Calculated properties

When [Ag(C10H12N2O8)(H2O)]3- in aqueous media (trigonal prismatic, singlet, ligand bound by 2 amine N and 3 carboxyl O; ligand, in any protonation state: ethylenediaminetetraacetate) is calculated with B3LYP-D4/C-PCM with 12 explicit outer waters, the average bond distance between Ag and the amine N of the ligand is 2.492 angstrom, the ⟨r(Ag–O_carboxyl)⟩ is 2.615 angstrom, the mean Ag–O(water) bond distance is 2.524 angstrom, the number of hydrogen bonds donated to outer-sphere water molecules is 1 and the nHB accepted from outer-shell waters is 14.